First-principles data

We ran HSEsol on Cu2WS2Se2 (space group Fmm2) and found that its calculated lowest direct bandgap is 2.079 eV.
When WReSe<sub>4</sub> (space group P-6m2) is calculated with DFT (PBE), the magnetic moment is 0.10 μB/atom.
When ZrPtSi<sub>2</sub> (space group Pmc2<sub>1</sub>) is calculated with DFT (PBEsol), the N(E) within ~0.2 eV of E<sub>F</sub> is 0.497 states/eV per atom.
We ran PBE+U on Ca<sub>2</sub>CoAl<sub>3</sub>O<sub>8</sub> (space group P2<sub>1</sub>) and found that its E<sub>form</sub> is -3.04 eV atom⁻¹.